Calculated properties

trigonal ordered In0.5Al0.25Ga0.25S0.25Se0.75 (P3m1) | B3LYP (remark: doubtful: it includes the strain energy of another functional's geometry) | mixing energy relative to In2Ga2SSe3 and In2Al2SSe3 in the P3m1 structure -9.032 meV/atom